Calculated properties

Task: estimate the DFT (PBEsol) result for Zn₂CdMg₃O₆ (Cm) (-3% axial strain in the [010] direction).
Answer: volume 12.4 Å³ per atom

Q: What does r2SCAN meta-GGA give for TiWTa₄C₆ (C2/m)?
A: The volume is 10.9 Å³ per atom.

Q: What does DFT-LDA give for Cu2GaAlTe4 (I-4)?
A: The volume is 26.7 Å³ per atom.

Task: estimate the Stillinger-Weber (force field) result for ordered Cd₀.₅Zn₀.₅Se (R3m) (biaxially strained by +3% in the (0001) plane).
Answer: volume 26.0 Å³ per atom

Task: estimate the MACE-MPA-0 (machine-learned potential) result for La2RuAlO6 (I4/m) (+1.2% uniaxial strain along [001]).
Answer: volume 12.0 Å³ per atom

Task: estimate the DFT (PBEsol) result for Ti₂ZrBa₃O₉ (P4mm).
Answer: volume 13.4 Å³ per atom

Q: What does MACE-MPA-0 (machine-learned potential) give for LiAg2 (P-62m) (-2.4% uniaxial strain along [1-100])?
A: The volume is 16.7 Å³ per atom.

Q: What does DFT (PBEsol) give for In3GaN4 (C2/m)?
A: The volume is 11.8 Å³ per atom.

Task: estimate the PET-OMAD-S (machine-learned potential) result for SiWO5 (I4mm) (at 3 GPa).
Answer: volume 14.5 Å³ per atom

Task: estimate the PET-OMat-S (machine-learned potential) result for TiWZn6 (P4/mmm).
Answer: volume 14.7 Å³ per atom

Q: What does PET-OMat-S (machine-learned potential) give for SnTi₂SrO₆ (P4/mmm)?
A: The volume is 12.3 Å³ per atom.

Task: estimate the DFT (PBEsol) result for Al₂InAs₃ (C222) (-1.6% axial strain in the [010] direction).
Answer: volume 24.4 Å³ per atom